Simulation summary

Within PET-MAD-S 1.6 (machine-learned potential), Li5AgCl6 [P-3m1] is found to have a c44 of 18.54 GPa, an isotropic Poisson ratio (VRH) of 0.269, an isotropic aggregate VP of 4.728 km s⁻¹, a speed of sound (shear waves, polycrystal) of 2.658 km s⁻¹ and an elastic Debye temperature θD of 338.4 K.
Within PET-OMAD-S (machine-learned potential), tetragonal F2HfS [P4/mmm, #123] is found to have a c44 of 24.18 GPa, an isotropic Poisson ratio (VRH) of 0.299, an isotropic aggregate VP of 5.656 km s⁻¹, a speed of sound (shear waves, polycrystal) of 3.028 km s⁻¹ and an elastic Debye temperature θD of 368.5 K.